Computed values

formula  space group  functional  remark  ΔE_mix vs. P2/c KMgAuSe2 and P2/c KZnAuSe2 [meV per atom]
Au2ZnMgK2Se4  #21  MS1  doubtful: the cell and its end members may not have kept one structure  7.349